(101̄0) surface of AlN with one NH₂ group bound to each outermost aluminum atom and one hydrogen atom to each outermost nitrogen atom, Zr atom (in C9H17N2Zr; bonded to 2 N and 5 C, and to 2 N of the surface) of the adsorbed product of the step N-H* + ZrCp(NMe2)3 → N-Zr(C5H5)(NMe2)2* + HNMe2, 1.08 nm⁻² coverage by r2SCAN ΔSCF on r2SCAN+rVV10 geometries (remark: not checked against measurements; the product may have lower forms; less sure for a transition metal in a compound) → zirconium 3d5/2 core-level binding-energy shift relative to gas-phase CpZr(NMe2)3 Zr bonded to 3 N and 5 C -1.06 eV, initial-state part of the Zr 3d5/2 shift (relative to Zr bonded to 3 N and 5 C in gaseous ZrCp(NMe2)3) -0.15 eV, final-state (screening) part of the Zr 3d5/2 shift (relative to Zr bonded to 3 N and 5 C in gaseous ZrCp(NMe2)3) -0.91 eV
SiO₂(101) (α-cristobalite, 4.9 single silanols/nm²), band of the antisymmetric Sn-O stretch of OH bonded to Sn (one mode per cell) at the reacting site before the step Sn-O-H* + HfCl4 → Sn-O-HfCl3* + HCl (earlier: SnCl4 binds at O-H and loses Cl as HCl, then H2O replaces the grafted group's Cl with OH, releasing HCl (three times)), supercell cross-section 1.6 nm² by rev-vdW-DF2 → ⟨d⟩ of the stretching bonds 2.006 angstrom
Al(MeCp)I2 adsorbed on Al-terminated D023-ZrAl3(110) by optB88-vdW//rev-vdW-DF2 (remark: the same calculation in rev-vdW-DF2 missed its lab check; some starts fell apart, so it may be short-lived) → surface binding energy of the adsorbate, Eb (negative if bound) -2.51 eV, formation energy ΔEf with respect to solid aluminum and gaseous CH₄, HI and H₂ 1.61 eV
amorphous-phase Zr₂Al₂O₇, reaction Zr-O + HCl → Zr-Cl + H-O of one molecule with one Zr-O bond, minimum over the sampled bonds of this type by rev-vdW-DF2 on r2SCAN+rVV10 geometries (remark: the same calculation in r2SCAN+rVV10 missed its lab check on reaction energies; a learned potential made the glass; the search is unsure in glasses with a metal; the attacked bond doesn't fully break) → E(product) − E(empty glass) − E(free molecule) 0.01 eV